First-principles data

Formula & Space group & System & Theory & Bader partial charge q on one hafnium atom lying 3.6 Å from the defect center [e] & Bader partial charge q on one hafnium atom lying 4.0 Å from the defect center [e] & Bader partial charge q on one oxygen atom lying 4.1 Å from the defect center [e] & Bader partial charge q on one oxygen atom lying 4.2 Å from the defect center [e] & Bader partial charge q on one oxygen atom lying 4.3 Å from the defect center [e] \\
\hline
monoclinic HfO2 & P21/c & S on O's site next to interstitial Cu, charge +1, on the O site with 3 Hf at 2.04 to 2.14 Å & r2SCAN meta-GGA & 2.61 & 2.66 & -1.34 & -1.34 & -1.33 \\